compound, functional, closest Ti(ads)–N(surf) contact [angstrom], minimum Ti(ads)-Ti(surf) bond distance [angstrom], closest C(ads)–Ti(surf) contact [angstrom], closest Cl(ads)–Ti(surf) contact [angstrom], d(Ti–C) in the adsorbate [angstrom], longest C–C bond in the adsorbed species [angstrom]
Ti(cyclo[CCHCHCHCH])Cl3 adsorbed on N/Ti-terminated TiN(100), rev-vdW-DF2, 1.97, 2.85, 2.26, 2.50, 2.18, 1.46